Computed values

With r²SCAN, we obtain for CuInTe₂ (Pmn2₁) a Debye temperature derived from elastic moduli of 194.3 K. Experimentally, CuInTe2 (chalcopyrite, I-42d) has a Debye temperature of 195 K (calorimetric, 0 K value, low-temperature specific heat).